First-principles data

When Nb on Ge's site in zinc-blende GeSi (space group F-43m) (ordered model, charge +1, Nb relaxed off the site, no free-carrier scattering, 1e20 defects/cm³) is calculated with HSE06 (partly with r²SCAN force constants) + T-matrix and Boltzmann transport (remark: the same calculation in r2SCAN missed its lab check on dopants that give free carriers; from a small supercell, whose images affect the defect strongly; the real, disordered material conducts heat much less well), the lattice thermal conductivity at 300 K with defect scattering from the mass difference only is 117 W m-1 K-1 and the LTC at 300 K with the defect modelled solely by changes in interatomic force constants is 48.8 W m-1 K-1.